{"formula": "HfO2: monoclinic HfO2 with 1 F and 2 H added, and 1 O removed, in charge state +1, structure 4009b1", "xc": "PBEsol", "ΔE vs. initial structure [eV]": -0.38}
{"formula": "Si: the Si(001) surface with 2 Ge, 1 Sb and 1 Si added, structure c9624f", "xc": "r²SCAN", "ΔE vs. initial structure [eV]": -0.25}
{"formula": "GaN: GaN with 2 C and 1 Si added, and 1 Ga and 1 N removed, in charge state +2, structure ade66b", "xc": "PBEsol", "ΔE vs. initial structure [eV]": -0.51}